1. phenakite-type LiGaSiO4: HSE06 optical dielectric constant 2.60, refraction index 1.61, optical anisotropy Δn 0.020, reflectivity below the band gap 0.055, electronic polarizability 6.76 Å³ per formula unit
2. HfZr2Ni4Bi2Sb2 (I-42m, No. 121): r2SCAN highest phonon frequency ω_max 252 cm^-1, highest zone-center longitudinal optical phonon frequency 252 cm^-1, average phonon frequency 161 cm^-1, first-moment Debye temperature 308 K, widest gap in the phonon density of states 8 cm^-1, zero-point energy 29.8 meV atom⁻¹
3. ZrGeTe4 (Cmc2_1, No. 36), electrons in the conduction band: HSE06 + SOC thermopower at 300 K for a doping level of 1e+18 cm⁻³ -445 μV/K, thermopower at 300 K for a doping level of 1e+19 cm⁻³ -254 μV/K, thermopower at 300 K for a doping level of 1e+20 cm⁻³ -111 μV/K, thermopower at 300 K for a doping level of 1e+21 cm⁻³ -27 μV/K
4. Li2SiO3 (Cmc2_1, No. 36): r2SCAN Li-projected mean phonon frequency 417 cm^-1, Si-projected mean phonon frequency 586 cm^-1, O-projected mean phonon frequency 504 cm^-1